Calculated properties

Calculations on the (10-11) surface of Ni2AuSn4 in R-3m (7.2 Å film) with GGA-PBEsol yield a work function φ of 4.35 eV. With r²SCAN, we obtain for the (001) surface of Mg2Y in I41/amd (13.8 Å film) a work function φ of 3.03 eV. Calculations on a film, in (11-20) orientation, of ZnCu2PdY4 (approximately 7 Å thick, {110} in cubic notation, with lithium replacing the outermost copper) with GGA-PBEsol yield a work function φ of 3.52 eV. Calculations on the (1 1 0) surface of Sn2InTe4 in I-42d (3.7 Å slab) with r²SCAN yield a work function φ of 5.31 eV. Calculations on a 2D form of Ti2HfTe6 in P-31m (layer count 4) with HISS yield a work function φ of 4.81 eV. Calculations on a 2D form of Sn3V2Se10 in C2/m (1 monolayer) with r2SCAN+D3(BJ) yield a work function φ of 5.77 eV. Calculations on the (1 1 0) surface of Co5Fe in P4/mmm (6.9 Å slab) with rev-vdW-DF2 yield a work function φ of 4.88 eV. Calculations on a 2D form of Sc2PTe2 in R-3m (layer count 2) with vdW-DF-C09 (remark: doubtful) yield a work function φ of 5.58 eV. With r2SCAN+rVV10, we obtain for the (1 0 0) surface of AlNi3 in Pmmn (4.0 Å slab) a work function φ of 4.97 eV. With HISS+SOC, we obtain for the (11-20) surface of Ga2Cu2ScMg in P-3m1 (10.6 Å slab) a work function φ of 4.22 eV. With HISS, we obtain for the (0 1 0) surface of SnPd5Mg6 in Immm (10.0 Å slab) a work function φ of 3.28 eV. With r2SCAN+D3(BJ), we obtain for a 2D form of Mo2NbS5Se in Cm (layer count 2) (remark: doubtful) a work function φ of 5.84 eV. With GGA-PBEsol, we obtain for the (1 0 0) surface of Co3Mn in I4/mmm (6.9 Å slab) a work function φ of 4.70 eV. With HSE, we obtain for the (1 0 0) surface of Ni3B in I-4 (8.3 Å slab) a work function φ of 4.78 eV. With SCAN+rVV10, we obtain for the (1 1 0) surface of ZnAgPtSc in F-43m (11.3 Å slab) a work function φ of 4.27 eV. With HSE, we obtain for a film, in (101) orientation, of Ta2La3N6 (~12 Å thick, outermost Ta replaced by Cr) a work function φ of 3.31 eV. With TPSS, we obtain for the (1 0 0) surface of Al3Ru in P42/mnm (9.7 Å slab) a work function φ of 4.02 eV. Calculations on the (0 0 1) surface of CuAuPd3 in C2/c (8.9 Å slab) with BLYP yield a work function φ of 4.89 eV. Calculations on the (0 1 0) surface of In2Ni in Fddd (7.0 Å slab) with HSE yield a work function φ of 4.17 eV. With HSE, we obtain for the (0 0 1) surface of BiInMg2 in Pmmn (10.5 Å slab) a work function φ of 3.61 eV. With GGA-PBEsol, we obtain for a film, in (110) orientation, of ZnCu2Au (~9 Å thick ({101} of the parent tetragonal lattice), outermost Au replaced by Ag) a work function φ of 4.76 eV. Calculations on the (110) surface of Cu4As in I4/m (4.1 Å film) with HSE (remark: doubtful) yield a work function φ of 4.11 eV. With HSEsol, we obtain for the (001) surface of La2PdAs in Cmcm (6.5 Å film) a work function φ of 2.98 eV. Calculations on the (10-11) surface of Pt6CaB2 in P6/mmm (14.4 Å slab) with SG4 yield a work function φ of 4.92 eV.